Within r2SCAN, BaBe₂PAs (No. 107) is found to have a m_e* of 0.51 m_e.

NbVSi (No. 129) was studied in SCAN, where its E_form equals -0.6 eV/atom.

PbHg₂MgTeS₃ (No. 1) was studied in PBEsol, where its static k value equals 17.

KMg2Cd2As3 (R-3m) was studied in SevenNet-l3i5 (machine-learned potential), where its E_form equals -0.5 eV/atom.